Calculated properties

Ca2ZnGe3 (Fddd); DFT-r2SCAN; net magnetization: 0.00 Bohr magnetons per atom
orthorhombic Ta₃AlC (Cmcm); DFT-r2SCAN; net magnetization: 0.00 Bohr magnetons per atom